DFT results

Q: What does r2SCAN meta-GGA give for YCu2Si (P3m1)?
A: The volume per atom is 16.8 Å^3/atom.

Task: estimate the r2SCAN meta-GGA result for InGa2Ge3 (P3m1).
Answer: volume per atom 22.6 Å^3/atom

Q: What does r²SCAN+rVV10 give for Ag2ScCl7 (P-1)?
A: The volume per atom is 24.5 Å^3/atom.

Task: estimate the r²SCAN+U result for Co7TaO12 (P1).
Answer: volume per atom 9.8 Å^3/atom